DFT results

Q: What does DFT-r2SCAN give for As3In4N (Pmm2)?
A: The average DOS within approximately ±0.2 eV of the Fermi level is 0.031 states/eV per atom.

Q: What does DFT-HSE06 give for Al3Ru2 (I4/mmm) (+2% uniaxial strain along [100], other dimensions held)?
A: The average DOS within approximately ±0.2 eV of the Fermi level is 0.185 states/eV per atom, the E(ε) − E(0) is 5.960 meV atom⁻¹ and the σ_uniaxial (tensile > 0) is 6.967 GPa.

Q: What does r2SCAN+D3(BJ) give for Te2V (P-3m1) (+1.2% shear strain between [1-100] and [0001]) (remark: doubtful: the cells may be in different spin or electronic states, so their differences needn't come from the stated change)?
A: The average DOS within approximately ±0.2 eV of the Fermi level is 0.664 states/eV per atom, the average Fermi velocity is 2.581 10⁵ m/s, the electron spin polarization in an energy window around E_F is 70.03 %, the largest local magnetic moment (spin contribution) is 1.640 μ_B, the E(ε) − E(0) is -0.855 meV atom⁻¹ and the σ_shear is 0.106 GPa.

Task: estimate the BEEF-vdW result for Al4NiPtRh2 (R-3m) (+4.5% shear strain between [1-100] and [0001]).
Answer: average DOS within approximately ±0.2 eV of the Fermi level 0.512 states/eV per atom, E(ε) − E(0) 1.100 meV atom⁻¹ and σ_shear 0.747 GPa

Q: What does LAK give for Mg3RuSc2 (P4/mmm)?
A: The average DOS within approximately ±0.2 eV of the Fermi level is 0.392 states/eV per atom.

Q: What does DFT-HSE06 give for H4Pb (C2/c) (at 8 GPa)?
A: The average DOS within approximately ±0.2 eV of the Fermi level is 0.049 states/eV per atom.

Q: What does r2SCAN+SOC give for In3Sc2Sr (P4/mmm) (on the lattice of CaSc2In3)?
A: The average DOS within approximately ±0.2 eV of the Fermi level is 0.627 states/eV per atom.

Q: What does DFT-HSE06 give for Al2BaCdSi (Imm2)?
A: The average DOS within approximately ±0.2 eV of the Fermi level is 0.201 states/eV per atom.

Q: What does DFT-r2SCAN give for Ag2BiNi3 (P-6m2) (on the lattice of Ni3In2Bi)?
A: The average DOS within approximately ±0.2 eV of the Fermi level is 0.814 states/eV per atom.

Q: What does optB88-vdW give for C3Cd3Se (P-6m2)?
A: The average DOS within approximately ±0.2 eV of the Fermi level is 0.371 states/eV per atom.

Q: What does optB88-vdW+U give for Sn2YZn (P4/nmm)?
A: The average DOS within approximately ±0.2 eV of the Fermi level is 0.410 states/eV per atom.

Q: What does r2SCAN+SOC give for Al7Ca2Cu (P4mm)?
A: The average DOS within approximately ±0.2 eV of the Fermi level is 0.235 states/eV per atom.

Task: estimate the SCAN result for AlCo2Ga (Fm-3m).
Answer: average DOS within approximately ±0.2 eV of the Fermi level 0.475 states/eV per atom and average Fermi velocity 2.809 10⁵ m/s

Task: estimate the DFT (LDA) result for Ga2Rh3V (P4/mmm).
Answer: average DOS within approximately ±0.2 eV of the Fermi level 0.507 states/eV per atom

Task: estimate the SCAN+rVV10 result for CuPdSr2 (R3m).
Answer: average DOS within approximately ±0.2 eV of the Fermi level 0.644 states/eV per atom and average Fermi velocity 4.872 10⁵ m/s

Task: estimate the PBEsol+SOC result for Co2Si (Fm-3m) (on the lattice of Ir2Si).
Answer: average DOS within approximately ±0.2 eV of the Fermi level 1.634 states/eV per atom, largest local magnetic moment (spin contribution) 0.656 μ_B and magnitude of the largest atomic orbital magnetic moment 0.062 μ_B

Task: estimate the DFT-HSE06 result for As2Cu2LaSr (P-3m1) (on the lattice of SrLaPt2As2).
Answer: average DOS within approximately ±0.2 eV of the Fermi level 0.302 states/eV per atom

Task: estimate the SCAN+rVV10 result for Sc6O (P-31m).
Answer: average DOS within approximately ±0.2 eV of the Fermi level 1.433 states/eV per atom

Q: What does optB86b-vdW give for Ca2PtInN (P4/mmm)?
A: The average DOS within approximately ±0.2 eV of the Fermi level is 0.692 states/eV per atom.

Task: estimate the WC result for Ir2InCd (P4/mmm).
Answer: average DOS within approximately ±0.2 eV of the Fermi level 0.292 states/eV per atom and average Fermi velocity 7.915 10⁵ m/s

Q: What does DFT-HSE06 give for C4Nb2TaV (P3m1)?
A: The average DOS within approximately ±0.2 eV of the Fermi level is 0.512 states/eV per atom.

Q: What does rVV10 give for HfSnS2Se2 (Cm)?
A: The average DOS within approximately ±0.2 eV of the Fermi level is 0.249 states/eV per atom, the G_VRH is 15.86 GPa, the modulus of elasticity (Hill average) is 41.09 GPa and the Poisson's ratio (Voigt–Reuss–Hill average) is 0.296.

Q: What does DFT-PBEsol give for C3Ge5 (Cm) (-1% biaxial strain in the (001) plane)?
A: The average DOS within approximately ±0.2 eV of the Fermi level is 0.136 states/eV per atom.

Task: estimate the BEEF-vdW result for CuPd2 (I4/mmm) (on the lattice of PtPd2).
Answer: average DOS within approximately ±0.2 eV of the Fermi level 1.181 states/eV per atom and average Fermi velocity 3.031 10⁵ m/s

Q: What does r2SCAN+rVV10 give for AgTeF6 (Fm-3m)?
A: The average DOS within approximately ±0.2 eV of the Fermi level is 0.173 states/eV per atom.

Task: estimate the SG4 result for Ta3Pt4Cu (Pmmm) (on the lattice of Ta3Ru4Cu).
Answer: average DOS within approximately ±0.2 eV of the Fermi level 0.687 states/eV per atom

Task: estimate the r2SCAN+SOC result for Cu3Hg2Zn (P-3m1).
Answer: average DOS within approximately ±0.2 eV of the Fermi level 0.229 states/eV per atom

Q: What does mBEEF give for Ca2CoNPt (P4/mmm)?
A: The average DOS within approximately ±0.2 eV of the Fermi level is 0.396 states/eV per atom.

Q: What does optPBE-vdW give for CrV3 (P4/mmm) (on the lattice of Ta3Cr) (remark: doubtful)?
A: The average DOS within approximately ±0.2 eV of the Fermi level is 1.846 states/eV per atom, the average Fermi velocity is 2.576 10⁵ m/s, the electron spin polarization in an energy window around E_F is 3.32 % and the largest local magnetic moment (spin contribution) is 1.511 μ_B.

Q: What does PBEsol+SOC give for GeMn2 (P63/mmc) (+4.5% shear strain between [0001] and [11-20])?
A: The average DOS within approximately ±0.2 eV of the Fermi level is 0.923 states/eV per atom, the largest local magnetic moment (spin contribution) is 2.684 μ_B and the magnitude of the largest atomic orbital magnetic moment is 0.021 μ_B.

Task: estimate the DFT-PBEsol result for C2Nb3 (P4/mbm) (on the lattice of Nb3B2).
Answer: average DOS within approximately ±0.2 eV of the Fermi level 0.487 states/eV per atom

Task: estimate the DFT (LDA) result for Fe2MnNZn (P4/mmm) (+2% biaxial strain in the (110) plane).
Answer: average DOS within approximately ±0.2 eV of the Fermi level 1.058 states/eV per atom, electron spin polarization in an energy window around E_F -22.54 % and largest local magnetic moment (spin contribution) 2.542 μ_B